- trigonal InB₃N₄ (#156), neutral vacant N site (site 1 of 4), 32-atom cell: GGA-PBEsol mean density of states in a window of roughly ±0.4 eV centred on EF 0.113 states/eV per atom
- trigonal Ge₃Zr₂TiO₉ (#143): GGA-PBEsol computed largest gap near EF 2.501 eV, computed ε(lowest unoccupied) − ε(highest occupied) 2.501 eV
- trigonal IrNaRb₂Br₆(112̄0) surface (#164), 11.0 Å film: MS0 electron affinity 3.47 eV
- tetragonal BiHfMg (#139): HISS elastic stiffness constant C33 129.5 GPa, elastic stiffness constant C44 29.50 GPa, ν_VRH 0.283
- tetragonal Al₆CuPtRu (#99): r²SCAN mean atomic volume 16.8 A^3/atom
- Hf2TiNi (P4/mmm), (110) surface, 6.6 Å film: HSE electron work function 3.88 eV
- orthorhombic Cu₂Cs₂SSe(010) surface (#38), 8.0 Å film: HSE specific surface energy 0.28 J/m²
- orthorhombic AgMg₂Sr(001) surface (#63), 8.4 Å film: HSE computed Eg 0.00 eV
- orthorhombic HgZn₂S₃ (#36): HSE mass density 5.441 g/cm3, mean nearest-neighbor separation 2.384 Å, length of lattice vector a 11.83 Å, b-axis lattice constant 6.836 Å, c-axis lattice parameter 6.453 Å, mean Zn–neighbor distance (4 nearest neighbors) 2.353 Å
- tetragonal MnK₂I₅ (#107), neutral vacant K site, 32-atom cell: r²SCAN computed largest gap near EF 1.333 eV, computed ε(lowest unoccupied) − ε(highest occupied) 0.000 eV
- tetragonal Al₂Ag₂Ba(100) surface (#139), 6.7 Å film: mBEEF (remark: doubtful: it includes the strain energy of another functional's geometry) specific surface energy 0.68 J/m²
- tetragonal SnCdCu₂Te₄ (#121), Na-for-Cu substitution, 1 in 8: r²SCAN average bond length at the dopant site (4 nearest neighbors) 2.900 Å, lattice volume change on a per-atom basis 2.694 %
- monoclinic SnCsF₂Br (#8): B3PW91 computed largest gap near EF 4.230 eV, computed ε(lowest unoccupied) − ε(highest occupied) 4.230 eV
- tetragonal MnK₂Cl₄Br₂ (#139), Re-for-Mn substitution, 1 in 4: r²SCAN length of lattice vector a 7.012 Å, c-axis lattice parameter 10.04 Å, average bond length at the dopant site (6 nearest neighbors) 2.414 Å, lattice volume change on a per-atom basis 1.264 %
- orthorhombic VTaO₅ (#26), neutral vacant Ta site, 28-atom cell: HSE computed ε(lowest unoccupied) − ε(highest occupied) 0.826 eV, total magnetization of the cell 3 μB, highest spin magnetic moment among all atomic sites 1.332 μB
- trigonal Zr₂HfSiC₄(112̄0) surface (#156), 8.6 Å film: LAK ionization energy 3.44 eV
- orthorhombic IrCr(100) surface (#65), 11.4 Å film: r²SCAN (remark: doubtful) mean density of states in a window of roughly ±0.2 eV centred on EF 0.910 states/eV per atom, spin polarisation near the Fermi level -10.61 %, highest spin magnetic moment among all atomic sites 3.419 μB
- orthorhombic Sn₂PbCaO₆ (#38), neutral O self-interstitial, 30-atom cell, from the pure elements: mBEEF (remark: doubtful: it includes the strain energy of another functional's geometry) defect formation enthalpy ΔHf 0.55 eV
- triclinic MnCrIn₂O₆ (#1), neutral vacant O site (site 2 of 6), 30-atom cell: GGA-PBEsol computed ε(lowest unoccupied) − ε(highest occupied) 0.000 eV
- Nb3Te2 (I4/mmm), sheet, 2 layers: r2SCAN+D3(BJ) energy of cleavage 0.62 J/m²
- orthorhombic Sn₃ScMg₂(010) surface (#65), 14.3 Å film: r²SCAN specific surface energy 0.45 J/m²
- tetragonal Mn₂YSi₂ (#139): HSE12 computed Eg 0.00 eV
- SrIr2In2 (P4/nmm), neutral In-on-Ir antisite (4-fold site), 30-atom cell, from the pure elements: HSE (remark: doubtful: it includes the strain energy of another functional's geometry) defect formation enthalpy ΔHf 0.23 eV
- rhombohedral Cd₈LuS₉ (#160), far pair: MS1 (remark: doubtful: it includes the strain energy of another functional's geometry) pair interaction energy (negative = attractive) 0.312 eV